CaGa2Se2Te2 [Cccm], +2.4% biaxial strain in the (001) plane by PBEsol -> directionally averaged hole effective mass (harmonic mean) 0.539 m_0, elastic strain energy 7.739 meV/atom, ⟨σ∥⟩ (tension positive) 1.804 GPa
CaSnTi2O6 [P4mm] by r2SCAN+rVV10 (remark: doubtful) -> directionally averaged hole effective mass (harmonic mean) 0.669 m_0
CO₂ phase III, at a pressure of 4 GPa by r2SCAN+D3(BJ) -> directionally averaged hole effective mass (harmonic mean) 2.138 m_0
CuH [P63mc], +2.4% biaxial strain in the (0001) plane, other dimensions held by PBEsol -> directionally averaged hole effective mass (harmonic mean) 0.459 m_0, elastic strain energy 6.548 meV/atom, ⟨σ∥⟩ (tension positive) 5.840 GPa
monoclinic Cd₅HgSe₃Te₃ [#6] by r2SCAN -> directionally averaged hole effective mass (harmonic mean) 0.152 m_0
monoclinic Hg₂PbS₂Se [#5], in the CdHg₂S₂Se lattice by AK13 -> directionally averaged hole effective mass (harmonic mean) 0.573 m_0
orthorhombic Al₃InAs₃P [#38] by PBEsol -> directionally averaged hole effective mass (harmonic mean) 0.196 m_0
Pb3Zn2S4Se [R3m], on the lattice of Pb3Cd2S4Se by PBEsol -> directionally averaged hole effective mass (harmonic mean) 0.346 m_0